At the r2SCAN on r2SCAN+rVV10 geometries level, a surface O atom (bonded to Si, and to Hf of the adsorbate; 0.3 Å below the adsorbate-free surface's top heavy atom) beside the adsorbed product of the step O-Hf(NEtMe)3* + H2Se → O-Hf(NEtMe)2(SeH)* + HNEtMe (earlier: Hf(NEtMe)4 binds at O-H and loses NEtMe as HNEtMe) on α-cristobalite SiO2(101) with 4.9 single silanols per nm² (coverage 0.61 per nm²) (remark: the product may have lower forms) shows a Bader charge of O (ground state) of -1.48 e and a Bader charge of O (with the core hole, counting its charge) of -0.84 e.
At the r2SCAN on r2SCAN+rVV10 geometries level, a surface O atom (bonded to 2 Hf, and to Al of the adsorbate; level with the adsorbate-free surface's top heavy atom) beside intact adsorbed AlMe2Cl on bare monoclinic-phase HfO2 (-111) substrate (coverage 0.76 per nm²) shows a Bader charge of O (ground state) of -1.45 e and a Bader charge of O (with the core hole, counting its charge) of -0.85 e.
According to r2SCAN on r2SCAN+rVV10 geometries, a surface O atom (bonded to 3 Al, and to Al of the adsorbate; 0.2 Å below the adsorbate-free surface's top heavy atom; one of 3 alike) beside reacted AlMe2(OiPr) (split into C4H10AlO (on Al and O) and CH3 (on Al)) on bare α-Al2O3(0001) (coverage 0.73 per nm²) (remark: other products may be lower) has a Bader charge of O (ground state) of -1.67 e, a Bader charge of O (with the core hole, counting its charge) of -0.96 e and a range of the initial-state O 1s shifts over the like atoms (highest less lowest) of 0.25 eV.